beta-InSe, sheet, 3 layers; PBE+D3(BJ); mean distance to the nearest neighbour 2.663 Å; height between the outermost atoms 22.13 Å; mean spacing of the layers 8.373 Å
Ni2InBi(100) surface [Pmn2_1], 4.0 Å film; GGA-PBEsol; mean distance to the nearest neighbour 2.500 Å; distance between the film's outermost nuclei 3.595 Å; shortest distance between two atoms 2.455 Å
Zr3CN2(10-10) surface [P-3m1], 11.3 Å film; GGA-PBEsol; mean distance to the nearest neighbour 2.179 Å; distance between the film's outermost nuclei 9.943 Å; shortest distance between two atoms 2.024 Å
GeSi2N4(010) surface [P2_1/m], 4.5 Å film; GGA-PBE; mean distance to the nearest neighbour 1.706 Å; distance between the film's outermost nuclei 3.665 Å; shortest distance between two atoms 1.620 Å
GaAlN2, (11-20) film, about 8 Å thick, with B for the outermost Ga; GGA-PBEsol; mean distance to the nearest neighbour 1.726 Å; height between the outermost atoms 5.848 Å; distance from a replaced site to the nearest atom of the rest of the film 1.451 Å
CrTe [Fm-3m], (001) surface, 11.4 Å film; GGA-PBE; mean distance to the nearest neighbour 2.810 Å; distance between the film's outermost nuclei 8.816 Å; shortest distance between two atoms 2.806 Å
TiCrSb2, (10-10) film, about 14 Å thick, with Bi for the outermost Sb; GGA-PBEsol; mean distance to the nearest neighbour 2.715 Å; height between the outermost atoms 13.24 Å; distance from a replaced site to the nearest atom of the rest of the film 2.783 Å
zincblende ZnTe(110) surface, 4.3 Å film; GGA-PBEsol; mean distance to the nearest neighbour 2.554 Å; distance between the film's outermost nuclei 2.605 Å; shortest distance between two atoms 2.554 Å
LuNbO4(001) surface [P2/c], 10.4 Å film; GGA-PBEsol; mean distance to the nearest neighbour 1.935 Å; distance between the film's outermost nuclei 9.799 Å; shortest distance between two atoms 1.834 Å
VCrPt4(100) surface [C2/m], 4.2 Å film; GGA-PBE (remark: not the ground state); mean distance to the nearest neighbour 2.658 Å; distance between the film's outermost nuclei 2.772 Å; shortest distance between two atoms 2.640 Å
CoNiGeSi(001) surface [P2_1], 13.6 Å film; GGA-PBEsol; mean distance to the nearest neighbour 2.295 Å; distance between the film's outermost nuclei 12.98 Å; shortest distance between two atoms 2.185 Å
MoC(110) surface [F-43m], 6.6 Å film; GGA-PBEsol; mean distance to the nearest neighbour 1.954 Å; distance between the film's outermost nuclei 5.157 Å; shortest distance between two atoms 1.911 Å
CuZr2, (001) film, about 11 Å thick, with Ti for the outermost Zr; GGA-PBEsol; mean distance to the nearest neighbour 2.690 Å; height between the outermost atoms 8.338 Å; distance from a replaced site to the nearest atom of the rest of the film 2.592 Å
hexagonal Na3Bi [P63/mmc], (0001) surface, 11.2 Å film; r²SCAN; mean distance to the nearest neighbour 3.242 Å; distance between the film's outermost nuclei 8.373 Å; shortest distance between two atoms 3.123 Å
hexagonal CrSi2(0001) surface, 10.5 Å film; r²SCAN; mean distance to the nearest neighbour 2.396 Å; distance between the film's outermost nuclei 8.510 Å; shortest distance between two atoms 2.332 Å
Ni3Sn4(110) surface [C2/m], 7.7 Å film; GGA-PBE; mean distance to the nearest neighbour 2.558 Å; distance between the film's outermost nuclei 7.010 Å; shortest distance between two atoms 2.520 Å